DFT-PBE predicts that the (110) surface of LiPS3 [C2/m] (22.5 Å film) has a conduction band minimum below the vacuum level of 4.50 eV.
DFT-PBE predicts that the (0001) surface of Sc2O3 [R-3c] (9.4 Å film) has a conduction band minimum below the vacuum level of 3.87 eV.